First-principles data

Formula  Symmetry  Method  Remark  Heat of formation [eV per atom]
ScHfV2P2  I4mm, tetragonal  r2SCAN+SOC  -  -1.18
Hf3C2O  P-3m1  r2SCAN-L  -  -1.65
In2Al5P3Sb4  R3m, rhombohedral  vdW-DF3-opt2  doubtful: it includes the strain energy of another functional's geometry  -0.22
Ta2VCrCo2  C2/m, monoclinic  PET-OMat-S (machine-learned potential)  -  -0.20
BaB2HfO6  R-3, rhombohedral  WC  doubtful: it includes the strain energy of another functional's geometry  -3.01
GaBNP  P3m1, trigonal  r2SCAN-L  -  -0.12
HgPbS2  Cm, monoclinic  HSE06  -  -0.30
LiYSeTe  R3m, rhombohedral  SevenNet-0 (machine-learned potential)  -  -1.51